According to DD-PBE0 on HSE06 geometries, the Mg(Ga)–H(i) pair in cubic GaAs (charge -1, spin 1/2, about Cs symmetry, nucleus: As with 3 Ga at 2.41 to 2.42 Å, 1 H at 2.55 Å and 1 Mg at 2.55 Å, 2.55 Å from the atom with the most spin) (remark: this charge is never the stable one; not fully relaxed; the isotropic part lacks core polarization) has an isotropic ⁷⁵As hyperfine coupling a of 145 MHz and an axial ⁷⁵As hyperfine coupling b (A∥ = a + 2b) of -3.12 MHz.